DFT results

crystal; system; functional; minimum O-Al bond distance at the defect site [Å]
AlN; O incorporated on the N sublattice, charge state -1, Cs symmetry; PBEsol at r²SCAN's lattice; 1.758